Q: What does SevenNet-0 (machine-learned potential) give for Vac_Ba× in BaCaMgAu₂ [I4̄m2] (25-atom cell, from the pure elements)?
A: The E_f is 1.80 eV.

Q: What does GGA-PBEsol give for the (001) surface plane of NbRhNi₂ [Pmmn] (13.8 Å film)?
A: The WF is 4.66 eV.

Task: estimate the GGA-PBEsol result for the (0001) surface plane of palladium [R3̄m] (4.5 Å film).
Answer: electronic DOS in a window of about ±0.2 eV centered on the Fermi energy 2.307 states/eV per atom

Task: estimate the HSE result for Ti_Zr in ZrRu₃C [Pm3̄m] (1 in 8).
Answer: electronic DOS in a window of about ±0.4 eV centered on the Fermi energy 0.216 states/eV per atom

Task: estimate the HSE result for the (101̄0) surface plane of MgLaCu₂ [P6₃/mmc] (11.9 Å film).
Answer: WF 2.90 eV

Q: What does HSE give for Hf₈Co₄Sn₃Sb [Cm]?
A: The electronic DOS in a window of about ±0.4 eV centered on the Fermi energy is 0.504 states/eV per atom.

Task: estimate the rev-vdW-DF2 result for Pb substituting for Sn (site 1 of 2) in LaRh4Sn6 [I-42m] (1 in 18).
Answer: electronic DOS in a window of about ±0.4 eV centered on the Fermi energy 0.451 states/eV per atom

Q: What does r²SCAN+rVV10 give for Ca₂Co₄Ga₅Ge [Cm] (middle pair)?
A: The electronic DOS in a window of about ±0.4 eV centered on the Fermi energy is 0.592 states/eV per atom and the E_int of the pair (< 0 for attraction) is -0.173 eV.

Task: estimate the GGA-PBEsol result for Cu-site vanadium in 2H-YCuO₂ (1 in 8).
Answer: M_tot per cell 2 μ_B and highest spin magnetic moment among all atomic sites 1.391 μ_B

Task: estimate the rev-vdW-DF2 result for HfRu₂Si₂ [I4/mmm].
Answer: electronic DOS in a window of about ±0.4 eV centered on the Fermi energy 0.397 states/eV per atom

Q: What does mTASK give for Br_Se in NaAlSe₂ [I4̄2d] (1 in 16)?
A: The calculated largest energy gap near the Fermi level is 3.345 eV and the calculated occupied-unoccupied gap is 2.058 eV.

Q: What does r²SCAN+rVV10 give for Si_Al in Ti₂IrPtCu₂Al₂ [P4̄m2] (1 in 8)?
A: The electronic DOS in a window of about ±0.4 eV centered on the Fermi energy is 0.464 states/eV per atom.

Task: estimate the HISS result for a (112̄0) slab of potassium hexafluoroiridate(V) (about 8 Å thick (on the ordered crystal's own axes), with Br for the outermost F) (remark: doubtful: the cells may be in different spin or electronic states, so their differences needn't come from the stated change).
Answer: CBM depth below vacuum 5.89 eV

Q: What does HSE03 give for Mn_Mg in CaMg₂Rh [Pnma] (1 in 16)?
A: The electronic DOS in a window of about ±0.4 eV centered on the Fermi energy is 0.418 states/eV per atom, the spin polarization P close to the Fermi level is -1.62 %, the M_tot per cell is 4.542 μ_B and the highest spin magnetic moment among all atomic sites is 4.356 μ_B.

Q: What does HSE give for Vac_At× (next to 1 Mg and 2 Sn) in a sheet of MgSnAt₄ (36-atom cell)?
A: The calculated occupied-unoccupied gap is 0.985 eV, the M_tot per cell is 1 μ_B and the highest spin magnetic moment among all atomic sites is 0.189 μ_B.

Q: What does HLE17 give for HoH₃O₃ [P6₃/m]?
A: The highest spin magnetic moment among all atomic sites is 3.667 μ_B.

Task: estimate the PBEsol+DMFT result for Va_Se× (site 2 of 4) in WVS₂Se₂ [P3m1] (36-atom cell).
Answer: maximum dynamically screened moment of a d shell in the paramagnetic state 0.545 μ_B and largest instantaneous d-shell magnetic moment 1.843 μ_B

Task: estimate the PET-OMat-S (machine-learned potential) result for CoMg₃In [P4/mmm] (remark: doubtful: the cell and its end members may not have kept one structure).
Answer: E_mix (ref. CoIn₄ and CoMg₄, both Pm3̄m) -45.05 meV atom⁻¹

Q: What does PBEsol+D3 give for Rb₂PbO₃ [Pnma]?
A: The calculated minimum vertical band gap is 1.457 eV.

Q: What does HSE give for the (001) surface plane of MgHfSb [P4/nmm] (22.0 Å film)?
A: The calculated band-gap energy is 0.00 eV.

Q: What does LDA give for Va_Br× (next to 1 Mn and 2 V) in V₂MnBr₆ [C2/m] (27-atom cell) (remark: not the ground state; doubtful: the moment doesn't fit the electron count, so bands are partly filled on this k-mesh)?
A: The M_tot per cell is 33.53 μ_B and the highest spin magnetic moment among all atomic sites is 4.641 μ_B.

Task: estimate the r²SCAN result for Vac_In× (next to 9 In and 3 Mg) in Mg₂In₃ [R3̄m] (35-atom cell).
Answer: electronic DOS in a window of about ±0.4 eV centered on the Fermi energy 0.331 states/eV per atom

Q: What does r²SCAN+D3(BJ)-ATM give for Ge_As in Sr₅As₃ [P6₃/mcm] (1 in 12)?
A: The substitution energy E_sub is 1.69 eV.

Q: What does r²SCAN give for Ti₆AuAs₂ [P31m]?
A: The cell length a is 7.027 Å and the c lattice constant is 3.483 Å.

Q: What does evGW0@r²SCAN give for CsRbTe [P4/nmm]?
A: The calculated band-gap energy is 3.28 eV.

Q: What does r²SCAN give for the (0001) surface plane of MgMn₂F₆ [R3̄] (5.1 Å film)?
A: The surface energy is 0.09 J/m².

Q: What does r²SCAN give for LaRuIrB₂ [I4̄m2]?
A: The electronic DOS in a window of about ±0.4 eV centered on the Fermi energy is 0.328 states/eV per atom.

Q: What does mBEEF give for the (100) surface plane of CoPTe [Pca2₁] (11.6 Å film) (remark: doubtful: it includes the strain energy of another functional's geometry)?
A: The surface energy is 0.81 J/m².

Q: What does r²SCAN give for Y3Pt2Ga4 [C2/m]?
A: The cell length a is 10.60 Å, the lattice constant b is 4.359 Å, the c lattice constant is 8.438 Å, the D_calc is 8.619 g/cc, the average distance from each atom to its closest neighbor is 2.685 Å and the angle between the a and c axes of the conventional cell is 112.4 degrees.

Q: What does r²SCAN give for YScAgZn [F-43m]?
A: The ΔEf is -0.34 eV atom⁻¹.

Q: What does HSE give for the (110) surface of Fr2NiCl6 [Fm-3m] (3.6 Å film)?
A: The average distance from each atom to its closest neighbor is 2.515 Å, the film thickness (nucleus to nucleus) is 3.157 Å and the shortest interatomic distance is 2.225 Å.

Task: estimate the HSE result for Li₂NbO₃ [C2/m].
Answer: atomic volume 9.5 Å³ per atom